Computed values

formula & system & method & total net spin on hafnium atoms [electrons] & total net spin on oxygen atoms [electrons] & total net spin on strontium atoms [electrons] \\
\hline
monoclinic HfO$_{2}$ & pair made of strontium at the hafnium position and a missing oxygen atom, charge -1, spin 1/2, on the O site with 3 Hf at a mean 2.08 Å, about C1 symmetry & DD-PBE0 on HSE06 geometries & 0.52 & 0.31 & 0.16 \\